Simulation summary

monoclinic Sb₂STe₂ in C2/m, monoclinic, point defect Bi_Te (2-fold site), doped with 12.5% bismuth
functional: SCAN
density of states within about 0.4 eV of the Fermi level: 0.151 states/eV per atom

orthorhombic NbW₂Si₆ in C222, orthorhombic, point defect Vac_Si⁰ (next to 3 Nb, 5 Si and 2 W), calculated in a cell of 36 atoms
functional: PBEsol
density of states within about 0.4 eV of the Fermi level: 0.337 states/eV per atom

tetragonal CaPd₂As₂ in I4/mmm, tetragonal, point defect Vac_Pd⁰, calculated in a cell of 25 atoms
functional: r²SCAN
density of states within about 0.4 eV of the Fermi level: 0.409 states/eV per atom

Y3ScCu4 in Im-3m, neutral Y-on-Cu antisite, 32-atom cell
functional: r²SCAN
density of states within about 0.4 eV of the Fermi level: 0.704 states/eV per atom

rhombohedral TiHfCN in R3m, rhombohedral
functional: PBE
remark: doubtful
density of states within about 0.4 eV of the Fermi level: 0.233 states/eV per atom

GaSb in I-4m2
functional: PBE
density of states within about 0.4 eV of the Fermi level: 0.412 states/eV per atom

C15 HfZn₂, point defect Vac_Hf⁰, calculated in a cell of 24 atoms
functional: r²SCAN
remark: doubtful: the average over energy may be far from the value at the Fermi level itself, and can even change the other way
density of states within about 0.4 eV of the Fermi level: 0.669 states/eV per atom

hexagonal Nb₄C₃N in P-6m2, hexagonal
functional: SCAN
density of states within about 0.4 eV of the Fermi level: 0.617 states/eV per atom

Ti3InO6 in R3
functional: PBE
density of states within about 0.4 eV of the Fermi level: 0.564 states/eV per atom
spin polarisation near the Fermi level: 65.68 %
energy of mixing from In2O3 and Ti2O3 in the R-3c structure: 91.49 meV/atom

monoclinic Hf₆ZrTiC₂N₆ in Pm, monoclinic, point defect C_N⁰ (site 1 of 6), calculated in a cell of 32 atoms
functional: PBEsol
density of states within about 0.4 eV of the Fermi level: 0.294 states/eV per atom

SrIrO3 in Cmcm, neutral Sr vacancy, 30-atom cell
functional: RPBE
remark: doubtful
density of states within about 0.4 eV of the Fermi level: 0.549 states/eV per atom

B2 MnZn in Pm-3m, cubic, point defect Cu_Zn, substitution level 1/16
functional: PBE
density of states within about 0.4 eV of the Fermi level: 0.577 states/eV per atom
net spin moment of the cell: 0.000 μB
largest spin moment on one atom: 3.341 μB

rhombohedral Si₂CGe in R3m, rhombohedral, point defect C_Ge⁰ (site 1 of 2), calculated in a cell of 32 atoms
functional: PBE
density of states within about 0.4 eV of the Fermi level: 0.194 states/eV per atom

orthorhombic NbW₂MoSe₈ in Pmm2, orthorhombic
functional: rSCAN
density of states within about 0.4 eV of the Fermi level: 0.246 states/eV per atom

cubic InTe (indium monotelluride) in Fm-3m, cubic
functional: PBE+D3(BJ)
density of states within about 0.4 eV of the Fermi level: 0.405 states/eV per atom

cubic TiFe₃N in Pm-3m, cubic
functional: LDA
density of states within about 0.4 eV of the Fermi level: 0.908 states/eV per atom
spin polarisation near the Fermi level: 6.63 %
largest spin moment on one atom: 0.195 μB

Li2MnCoP2 in P-4m2
functional: r²SCAN
remark: doubtful
density of states within about 0.4 eV of the Fermi level: 0.490 states/eV per atom

trigonal HfZrTiN₃ in P3m1, trigonal, point defect Vac_Hf⁰, calculated in a cell of 24 atoms
functional: PW91
density of states within about 0.4 eV of the Fermi level: 0.315 states/eV per atom

tetragonal Ti₂FeCo in P4/mmm, tetragonal
functional: PBE
density of states within about 0.4 eV of the Fermi level: 0.715 states/eV per atom
spin polarisation near the Fermi level: 37.74 %
largest spin moment on one atom: 0.861 μB

filled skutterudite LaFe₄P₁₂, point defect Vac_P⁰, calculated in a cell of 34 atoms
functional: LDA
density of states within about 0.4 eV of the Fermi level: 0.263 states/eV per atom

hexagonal Laves phase CaMg₂
functional: PBE
remark: doubtful
density of states within about 0.4 eV of the Fermi level: 0.715 states/eV per atom

monoclinic Pd₄GeSi₃ in Pm, monoclinic
functional: LAK
density of states within about 0.4 eV of the Fermi level: 0.243 states/eV per atom

tetragonal Fe₆CoPdNi₂ in P4mm, tetragonal, point defect Ga_Fe (site 6 of 6), doped with 16.7% gallium
functional: r²SCAN
density of states within about 0.4 eV of the Fermi level: 0.653 states/eV per atom
spin polarisation near the Fermi level: -56.31 %
net spin moment of the cell: 17.96 μB
largest spin moment on one atom: 3.124 μB

hexagonal WVSe₂Te₂ in P-6m2, hexagonal, point defect Sb_Se, substitution level 1/8
functional: optB86b-vdW
density of states within about 0.4 eV of the Fermi level: 0.457 states/eV per atom
spin polarisation near the Fermi level: -13.02 %
net spin moment of the cell: 3.43 μB
largest spin moment on one atom: 0.878 μB

trigonal W₂Ta₂S₃Te₄Se in P3m1, trigonal
functional: LDA
density of states within about 0.4 eV of the Fermi level: 0.502 states/eV per atom

trigonal Ge₃Si₂C in P3m1, trigonal
functional: LDA
density of states within about 0.4 eV of the Fermi level: 0.106 states/eV per atom

orthorhombic AuCuSnBi in Pmm2, orthorhombic, point defect Pb_Sn (next to 4 Au and 2 Cu), doped with 25% lead
functional: LDA
density of states within about 0.4 eV of the Fermi level: 0.407 states/eV per atom

orthorhombic HfTiN in Cmmm, orthorhombic
functional: LDA
density of states within about 0.4 eV of the Fermi level: 0.483 states/eV per atom

body-centered cubic tungsten, point defect Cu_W, substitution level 1/32
functional: r²SCAN
density of states within about 0.4 eV of the Fermi level: 0.428 states/eV per atom

C15 ZrZn₂ in Fd-3m, cubic, point defect In_Zn, substitution level 1/16
functional: r2SCAN+rVV10
remark: doubtful
density of states within about 0.4 eV of the Fermi level: 0.881 states/eV per atom

orthorhombic TaTi₃Si₄ in Pmmm, orthorhombic
functional: PBEsol
density of states within about 0.4 eV of the Fermi level: 0.589 states/eV per atom

trigonal GeSi₈C₃ in P3m1, trigonal, point defect Vac_Si⁰ (site 6 of 8), calculated in a cell of 36 atoms
functional: MS2
density of states within about 0.4 eV of the Fermi level: 0.156 states/eV per atom